Simulation summary

TiFe2Pt (P4/mmm) by r2SCAN => Pt-site V_zz -8.27 ×10²¹ V/m², electric field gradient asymmetry η at the platinum nucleus 0.00
Ni2Pt8Zn (C2/m) by r2SCAN with spin–orbit coupling => Ni orbital magnetic moment (spin quantization axis along b) 0.007 μB, m_L(Ni) with the spin axis along [0.03 0 1] 0.024 μB
rhombohedral IrMn₂Ba₃O₉ (R3̄m, no. 166) by r2SCAN => magnitude of the Ir spin magnetic moment with spin-orbit coupling 0.00 μB
orthorhombic GaFe₃N (Cmcm, no. 63) by r2SCAN with spin–orbit coupling => m_L(Ga) with spins along the a direction -0.001 μB, Ga orbital magnetic moment (spin quantization axis along b) -0.003 μB